Calculated properties

Cr2MoVO6 (space group R3, rhombohedral), neutral Va_Cr center (site 1 of 2), 40-atom supercell, referenced to the pure elements; hybrid DFT (HSE06) (remark: doubtful: it includes the strain energy of another functional's geometry); defect formation enthalpy ΔHf 3.14 eV
Cd5ZnSTe5 (space group P3m1), neutral Cd vacancy (site 3 of 5), 36-atom cell, from the pure elements; r2SCAN+D4 (remark: doubtful: it includes the strain energy of another functional's geometry); defect formation enthalpy ΔHf 3.01 eV
hexagonal lutetium trihydride, neutral Vac_H center (next to 9 H and 3 Lu), in the hydrogen-rich limit, using a cell of 24 atoms; hybrid DFT (HSE06) (remark: doubtful: it includes the strain energy of another functional's geometry); defect formation enthalpy ΔHf 1.04 eV
HfFePdAl (space group I-4m2, tetragonal), neutral Vac_Pd center, 32-atom supercell, referenced to the pure elements; DFT (r2SCAN) (remark: doubtful: the run may have ended in a false, metastable or unconverged electronic or spin state); defect formation enthalpy ΔHf 2.20 eV
Ag3SbSe3 (space group R-3), neutral Sb vacancy, 28-atom cell, from the pure elements; hybrid DFT (HSE06) (remark: doubtful: it includes the strain energy of another functional's geometry); defect formation enthalpy ΔHf 1.94 eV
Ti2B3 (space group Cmcm, orthorhombic), neutral B_i center, in the boron-rich limit, using a cell of 50 atoms; PET-OMat-S (machine-learned potential); defect formation enthalpy ΔHf 2.63 eV
Sc2GeSe (space group R-3m), neutral B interstitial, 28-atom cell, from the pure elements; DFT (LDA) (remark: doubtful: it includes the strain energy of another functional's geometry); defect formation enthalpy ΔHf 0.61 eV
Ti6Ga2C (space group P-62m, hexagonal), neutral H_i center, 27-atom supercell, referenced to the pure elements; DFT (r2SCAN); defect formation enthalpy ΔHf -0.68 eV
ScNi2Al3 (space group P63/mmc), neutral Al-on-Ni antisite, 48-atom cell, from the pure elements; vdW-DF-cx (remark: doubtful: it includes the strain energy of another functional's geometry); defect formation enthalpy ΔHf 1.01 eV
Hf5In3 (space group P63/mcm, hexagonal), neutral Hf_i center, in the indium-rich limit, using a cell of 32 atoms; vdW-DF-C09 (remark: doubtful: it includes the strain energy of another functional's geometry); defect formation enthalpy ΔHf 1.85 eV
Cd5Zn3Se8 (space group Cm), neutral Cd vacancy (site 4 of 5), 32-atom cell, from the pure elements; DFT (r2SCAN); defect formation enthalpy ΔHf 3.58 eV
Nb2In (space group I4/mmm, tetragonal), neutral Vac_Nb center, in the niobium-rich limit, using a cell of 27 atoms; DFT-PBEsol; defect formation enthalpy ΔHf 2.26 eV
Au1 In1 Te2 (space group Pbcn, orthorhombic), neutral Te-on-Au antisite defect, 32 atoms per supercell, pure elements as reference; rVV10 (remark: doubtful); defect formation enthalpy ΔHf 0.56 eV
CrCo4 (space group C2/m, monoclinic), neutral Vac_Co center, in the cobalt-rich limit, using a cell of 30 atoms; DFT-PBEsol (remark: doubtful: it relaxed to a cell whose proportions differ from the given one's by over 8%); defect formation enthalpy ΔHf 2.18 eV
AlHfNbO6 (space group P42nm, tetragonal), neutral Nb_Hf center, 36-atom supercell, referenced to the pure elements; hybrid DFT (HSE06) (remark: doubtful: two programs disagree under PBEsol); defect formation enthalpy ΔHf 2.76 eV
Y8SnSb3Te4 (space group R-3m, rhombohedral), neutral Vac_Sb center, 32-atom supercell, referenced to the pure elements; hybrid DFT (HSE06) (remark: doubtful: it includes the strain energy of another functional's geometry); defect formation enthalpy ΔHf 3.99 eV
BeGaAlSe4 (space group I-4), neutral Al vacancy, 56-atom cell, from the pure elements; hybrid DFT (HSE06); defect formation enthalpy ΔHf 5.58 eV
Ti2FePt2CuAl2 (space group P-4m2, tetragonal), neutral Ti_Al center, 32-atom supercell, referenced to the pure elements; DFT-PBEsol; defect formation enthalpy ΔHf 0.88 eV
Mg14CuAl (space group P-6m2, hexagonal), neutral Al_Mg center (next to 2 Cu and 10 Mg), 48-atom supercell, referenced to the pure elements; AM05 (remark: doubtful: it includes the strain energy of another functional's geometry); defect formation enthalpy ΔHf 0.21 eV
Sc4CSe3 (space group Cmmm, orthorhombic), neutral Vac_C center, 32-atom supercell, referenced to the pure elements; SevenNet-l3i5 (machine-learned potential); defect formation enthalpy ΔHf 1.89 eV
Ga3P2As (space group P63mc, hexagonal), neutral Vac_P center (site 1 of 2), 36-atom supercell, referenced to the pure elements; hybrid DFT (HSE06) (remark: doubtful: it includes the strain energy of another functional's geometry); defect formation enthalpy ΔHf 3.95 eV
WMo3S3Te5 (space group Pm), neutral Mo vacancy (site 3 of 3), 24-atom cell, from the pure elements; hybrid DFT (HSE06) (remark: doubtful: it includes the strain energy of another functional's geometry); defect formation enthalpy ΔHf 4.38 eV
LaTa2Ru3 (space group P4/mmm, tetragonal), neutral Ru_Ta center, 24-atom supercell, referenced to the pure elements; DFT-PBEsol; defect formation enthalpy ΔHf 2.12 eV
Ba5TaN4F2 (space group Amm2, orthorhombic), neutral N_i center, 36-atom supercell, referenced to the pure elements; DFT-PBEsol; defect formation enthalpy ΔHf -2.56 eV
Nb2WMoSi8 (space group Cmm2, orthorhombic), neutral Vac_Nb center (site 1 of 2), 36-atom supercell, referenced to the pure elements; r2SCAN+SOC (remark: doubtful: it includes the strain energy of another functional's geometry); defect formation enthalpy ΔHf 4.40 eV
MgCoNi2C (space group P4/mmm, tetragonal), neutral Co_Ni center, 30-atom supercell, referenced to the pure elements; DFT (r2SCAN); defect formation enthalpy ΔHf 0.38 eV
Cd6S4SeTe (space group R3, rhombohedral), neutral Vac_Cd center (next to 4 S), 24-atom supercell, referenced to the pure elements; AM05 (remark: doubtful: it includes the strain energy of another functional's geometry); defect formation enthalpy ΔHf 3.69 eV
Al3P2As (space group P-4m2), neutral Al vacancy (site 4 of 4), 48-atom cell, from the pure elements; MACE-MPA-0 (machine-learned potential); defect formation enthalpy ΔHf 3.54 eV
Sr2NiAuN (space group P4/mmm, tetragonal), neutral H_i center, 30-atom supercell, referenced to the pure elements; DFT (r2SCAN); defect formation enthalpy ΔHf 0.03 eV
HfCrAl6 (space group P4/mmm), neutral Cr vacancy, 32-atom cell, from the pure elements; hybrid DFT (HSE06) (remark: doubtful: it includes the strain energy of another functional's geometry); defect formation enthalpy ΔHf 1.76 eV
SnZnSe2 (space group Pmmn, orthorhombic), neutral Sn_Zn center, 32-atom supercell, referenced to the pure elements; MACE-MPA-0 (machine-learned potential); defect formation enthalpy ΔHf 1.15 eV
WTiSn2S8 (space group C2/m), neutral S vacancy (next to 2 Sn and 1 Ti), 24-atom cell, from the pure elements; r2SCAN+SOC (remark: doubtful: it includes the strain energy of another functional's geometry); defect formation enthalpy ΔHf 0.70 eV